Simulation summary

When Y2MnMoO6 in P21/c (start: HSE06) is calculated with spin-polarised G0W0 from HSE06, the separation between the conduction band edge and the lowest unoccupied d level in G₀W₀ starting from HSE06 is 0.00 eV.

We ran r2SCAN on TiV3Co2AlB12 in Imm2 and found that its V/N is 7.9 Å3/atom.